Computed values

## am-InGaZnO4, O atom (bonded to 3 In; 2.67 Å from the defect) at an O vacancy (charge 0; the missing O was bonded to 2 In and 2 Zn; nearest metals In at 1.7 Å, Zn at 1.8 Å, In at 2.4 Å, Ga at 3.0 Å and Zn at 3.5 Å)
LAK on r2SCAN geometries results
remark: such values missed their lab check; a learned potential made the glass; includes a lasting rearrangement of the glass
¹⁷O quadrupolar coupling constant C_Q: 3.51 MHz

## a-TiO2 slab with 4.1 surface OH per nm², inhibitor layer of butylphosphonic acid (bound by BuPO3H2 + OH* → PC4H10O3* + H2O), 1.46 nm² supercell, coverage of 0.7 molecules/nm²
r2SCAN+rVV10 results
remark: one patch of a glass that a learned potential made
average O-Ti distance in the surface bonds: 1.97 Å
mean Bader charge of the largest adsorbed fragment of a molecule: -0.58 e
Δμ per cell vs. the uninhibited surface (positive for positive end outward): 0.35 e Å

## gas-phase ligand exchange Ti(N(CH3)2)3Cp + BH3 → TiH(N(CH3)2)2Cp + BH2N(CH3)2
transition-state theory with Eckart tunneling on PBE0-D3(BJ)//ωB97X-D3(BJ) results
remark: not checked against measurements; in ωB97M-V at 300 °C it's limited by collisions, so only an upper bound; overstated, as the saddle lies below the reactants
log10 rate constant (cm3 molecule-1 s-1, 100 °C, high-P limit): -9.2
log10 rate constant (cm3 molecule-1 s-1, 200 °C, high-P limit): -9.2
log10 rate constant (cm3 molecule-1 s-1, 300 °C, high-P limit): -9.1
log10 rate constant (cm3 molecule-1 s-1, 400 °C, high-P limit): -9.1

## rutile TiO2, (001) film clamped to the lattice of WO2, space group I-4
PBEsol results
remark: not checked against measurements
min. optical phonon freq. at Γ (24 atoms/cell, no NAC): 110 cm⁻¹
highest zone-centre optical phonon frequency in the 24-atom cell without LO-TO splitting: 770 cm⁻¹